DFT results

compound & symmetry & method & formation energy [eV per atom] \\
\hline
TiNi5As & P4/mmm & PBEsol & -0.37 \\
Cu$_{2}$Cs$_{3}$Cl$_{3}$IBr & I$\bar{4}$m2 & r2SCAN & -1.46 \\